Calculations on the zirconium molybdenum oxide ZrMo2O8 in C2/c, no. 15 ([001] axis strained uniaxially by -2.25%) with DFT-LDA yield a computed bandgap energy of 2.86 eV. Calculations on the zinc zirconium nitride ZnZr3N in Pmmm, no. 47 with r2SCAN+rVV10 yield an average volume per atom of 17.5 A^3/atom. Calculations on intermetallic Fe5Ir in Cmmm, no. 65 with rev-vdW-DF2 yield a net spin moment of 2.24 μ_B/atom. With HSE, we obtain for Sc2TeSe3 in P-4m2 a computed bandgap energy of 0.00 eV. With DD-RSH-CAM, we obtain for ordered NaCl0.75Br0.25 in Pm-3m, no. 221 a computed bandgap energy of 8.39 eV. Calculations on ordered CdS0.75Te0.25 in Cm, no. 8 with DFT-LDA yield a lowest zone-centre optic mode frequency (negative when imaginary) of 28.59 cm-1. With GFN1-xTB (tight binding), we obtain for SiGe7 in Pmm2 an average volume per atom of 24.0 A^3/atom. With r²SCAN, we obtain for the sodium magnesium rhodium hydride NaMgRhH6 in F-43m, no. 216 a heat of formation of -0.38 eV per atom. Calculations on intermetallic AgIn2Sn in Cm, no. 8 with PET-OMAD-S (machine-learned potential) yield a heat of formation of 0.03 eV per atom. Calculations on the aluminum niobium oxide AlNbO4 in F-43m, no. 216 with GGA-PBEsol yield a Voigt-Reuss-Hill Poisson ratio ν_VRH of 0.401, a vL (polycrystal) of 7.585 km/s, a shear sound speed (polycrystalline) of 3.090 km/s and a Debye temperature from elastic wave velocities of 362.7 K. Calculations on the indium manganese mercury fluoride In2MnHgF6 in Fm-3m, no. 225 with GGA-PBEsol yield an average volume per atom of 18.4 A^3/atom. Calculations on Cd4HgSTe4 in R3m, no. 160 with PET-MAD-S 1.6+D3(BJ) (machine-learned potential) yield a lowest zone-centre optic mode frequency (negative when imaginary) of 15.72 cm-1. With LDA (VWN), we obtain for Sn2ZrSe6 in R-3 (-1.2% biaxial strain in the (0001) plane) (remark: doubtful: the gap is so narrow that the bands may be crossed or inverted) a computed bandgap energy of 0.09 eV. With r2SCAN+SOC, we obtain for V3As in Pm-3n (on the lattice of V3P) a computed bandgap energy of 0.00 eV. Experiment gives unstrained V3As (A15, Pm-3n) a band gap of 0 eV (a metal, no gap). Calculations on NbMo2Si6 in C222 with r2SCAN+rVV10 yield a computed bandgap energy of 0.00 eV. With HSE12+SOC, we obtain for intermetallic HgAl2 in Fm-3m, no. 225 an average volume per atom of 20.0 A^3/atom. Calculations on the barium tin lead oxide Ba2SnPbO6 in Fm-3m, no. 225 with rev-vdW-DF2 yield a heat of formation of -2.19 eV per atom. Calculations on Pb3ZnSe3Te in R3m, no. 160 (constrained to the Pb3CdSe3Te lattice) with MACE-MPA-0 (machine-learned potential) yield a lowest zone-centre optic mode frequency (negative when imaginary) of -26.78 cm-1. Calculations on the calcium cadmium tin nitride Ca2CdSnN in P4/mmm, no. 123 with HSE yield a near-Fermi-level density of states (DOS, window half-width ≈ 0.2 eV) of 0.446 states/eV per atom. Calculations on VTaC in R3m with GGA-PBEsol (remark: doubtful: the cell is unstable against strain in DFT) yield an elastic tensor component C11 of 373.8 GPa, an elastic tensor component C12 of 140.9 GPa, an elastic tensor component C13 of 172.4 GPa, an elastic tensor component C33 of 338.5 GPa and an elastic tensor component C44 of -57.54 GPa. Calculations on GeSi4C4Sn in I-4, no. 82 with r²SCAN yield a lattice parameter a of 7.429 angstrom, a unit-cell parameter c of 4.756 angstrom, a ρ_calc of 4.450 g cm⁻³, an avg. NN distance rNN of 1.982 angstrom, a minimum first-shell distance around Si of 1.916 angstrom and a distance from silicon to the furthest atom in its first coordination sphere of 1.935 angstrom. With r²SCAN, we obtain for intermetallic SrCdAg5 in I-4m2, no. 119 a lowest zone-centre optic mode frequency (negative when imaginary) of 62.66 cm-1. With HSE, we obtain for SnGe4Si in P3m1 (remark: doubtful: it includes the strain energy of another functional's geometry) a heat of formation of 0.07 eV per atom. With HSE, we obtain for the yttrium gallium aluminum arsenide YGaAlAs3 in C2221, no. 20 a heat of formation of -0.66 eV per atom.